compound; space group; case; functional; remark; result
C8H5Cl2NO2S4; P-1, No. 2; -; r2SCAN+SOC; -; "VB spin splitting 0.00 meV; α (VB spin splitting) 0.00 eV Å; spin splitting of the conduction band 0.00 meV; conduction band spin splitting parameter α_c 0.00 eV Å"
FeZr2F11; Ibam, No. 72; -; r2SCAN+U; -; splitting between the top valence band and the next same-spin band 0.00 eV
La3Fe2Si7; Cmmm, No. 65; -; r²SCAN; -; "d ln M/d ln V 2.90; modulus of hydrostatic compression 91.7 GPa"
Tl2U3WO12; P-1; -; r2SCAN+U; -; "distance between the nearest tungsten and oxygen atoms 1.91 Å; distance between the nearest uranium and oxygen atoms 2.03 Å; distance between the nearest thallium and oxygen atoms 2.81 Å"
CdZnS2; R3m; -; r²SCAN; -; "energy above the ground-state hull 36 meV atom⁻¹; cohesive energy 2.97 eV atom⁻¹; density 4.49 g cm⁻³"
Hf2Ni3AuAl2; P3m1; -; r²SCAN; metallic, and in good metals electrons carry most of the heat; "Pugh's ductility index (B/G) 1.95; longitudinal speed of sound 5.12 km s⁻¹; shear-wave speed c_s 2.82 km s⁻¹; Debye velocity 3.15 km s⁻¹; Debye temp. 378 K; minimum lattice thermal conductivity κ_min 0.98 W/m·K"
Cs2Sn2O3; Pnma, No. 62; -; r2SCAN+rVV10; -; electron effective mass m* 1.90 m₀
Au4Ga2Sn; Cmmm, No. 65; -; r²SCAN; -; "unscreened plasma energy of the conduction electrons 6.80 eV; lowest of the three principal unscreened plasma energies 6.63 eV; lowest plasmon excitation energy 10.99 eV; plasmonic figure of merit −ε′/ε″ at 633 nm 1.3; solar absorptance of an opaque sample 21 %; visible light transmittance of a 10 nm film 20 %"
BaPdAuGa2; P4/nmm; -; r²SCAN; -; "ε_2^inter(0.5 eV) 79; ε_2^inter(0.75 eV) 55; ε_2^inter(1 eV) 40; ε_2^inter(1.25 eV) 30; ε_2^inter(1.5 eV) 24; ε_2^inter(2 eV) 13"
pseudobrookite-type ferrous dititanate; -; -; r2SCAN+U; -; splitting between the top valence band and the next same-spin band 0.00 eV
Fe7Ir; P4/mmm; -; r²SCAN; -; "dip position in the reflection spectrum 420 nm; reflectivity at the dip 49 %"
La2Pd2Cu3; C2/m, No. 12; -; r²SCAN; -; DOS at E_F 0.44 per eV per atom
BaCaZnS3; Cmcm, No. 63; -; r2SCAN shifted to the HSE06 gap; -; "refractive index at 589 nm for light polarized along a 2.30; index of refraction along b at a wavelength of 589 nm 2.28; refractive index at 589 nm for light polarized along c 2.27"
Li3Tl; Fm-3m, No. 225; -; r²SCAN; -; "elastic stiffness C11 32.8 GPa; elastic stiffness C12 21.4 GPa; elastic stiffness C44 27.0 GPa"
La4MgIn; C2/m, No. 12; -; r²SCAN; -; formation enthalpy -0.3 eV atom⁻¹
Na3Ce2ScSe6; C2/m, No. 12; -; r2SCAN+rVV10; -; "energy above the ground-state hull 20 meV atom⁻¹; cohesive energy 4.60 eV atom⁻¹; density 4.65 g cm⁻³"
NaHCl2; R-3m, No. 166; -; HSE06; -; calculated E_g 6.8 eV
Hf3Ir5B2; P4/mbm, No. 127; -; r²SCAN; -; "real dielectric function ε_1(633 nm) 19; absorptive part ε_2 of the complex permittivity for 633 nm light 15"
Lu5Ru2O12; C2/m, No. 12; 99Ru Mössbauer resonance; r²SCAN; -; "isomer shift at Ru nuclei with respect to a metallic Ru absorber -0.08 mm/s; electric quadrupole interaction parameter eQV_zz for ruthenium -1.36 mm/s; V_zz(Ru) -17.6 ×10²¹ V/m²; asymmetry parameter of the electric field gradient at Ru 0.66"
PrB6; Pm-3m; -; r²SCAN; -; "unscreened plasma energy of the conduction electrons 5.93 eV; lowest plasmon excitation energy 1.97 eV; optical transparency window width ΔE above the plasmon 0.30 eV; plasmonic figure of merit −ε′/ε″ at 633 nm 0.16; solar absorptance of an opaque sample 41 %; visible light transmittance of a 10 nm film 85 %"
Sr6CaSn3N2; Cmmm, No. 65; -; r²SCAN; -; "elastic stiffness C11 90.1 GPa; elastic stiffness C12 22.1 GPa; elastic stiffness C13 17.2 GPa; elastic stiffness C22 67.6 GPa; elastic stiffness C23 23.7 GPa; elastic stiffness C33 92.7 GPa"
MnFeCl4; C2/m, No. 12; -; r2SCAN+U+rVV10; -; μ_0M 0.088 T
InVF3; Pm-3m; -; HSE06; -; max abs(m) in V atomic spheres 2.28 μ_B
BiWSbO6; C2; -; HSE06; -; "calculated min. direct gap 3.37 eV; calculated E_g^SOC 2.95 eV; calculated smallest same-k valence-to-conduction gap with SOC 3.22 eV"